an As dangling bond (backed by two Ga and one As) with O in place of the As near the interface of Al2O3 on As-terminated GaAs(001) (within GaAs at 1.2 Å from interface 2, formed by Al2O3 and the lower GaAs(001) surface terminated by arsenic) was studied in HISS (remark: one site in one model; the defect moves or rebonds away from this site; the same calculation in HSE06 missed its lab check), where its thermodynamic charge transition level ε(+1/-1) referenced to the GaAs valence band maximum equals 0.45 eV.
Within r²SCAN, Ga on As's site near the interface of HfO2 on GaAs(110) (7.3 Å into the GaAs from interface 1, the upper (110) face of GaAs against HfO2, at a site bonded to 4 Ga) (remark: one site in one model; the same calculation in HSE06 missed its lab check) is found to have a thermodynamic charge transition level ε(0/-1) referenced to the GaAs valence band maximum of 0.17 eV and a thermodynamic charge transition level ε(-1/-2) referenced to the GaAs valence band maximum of 0.47 eV.
Within HISS, an H interstitial near the interface of pseudomorphic In0.5Ga0.5P with GaAs(001) (0.4 Å into the GaAs layer from interface 1, coordination 1 P (q = +1) and 1 Ga (q = -1)) (remark: one site in one model; a metastable level in HSE06; the same calculation in HSE06 missed its lab check) is found to have a thermodynamic charge transition level ε(+1/0) referenced to the GaAs valence band maximum of 1.49 eV.